- monoclinic LuHfBO₅ [C2/c]: r2SCAN mass density 8.35 g/cm^3, energy above the convex hull of competing phases 179 meV/atom, cohesive energy 7.22 eV/atom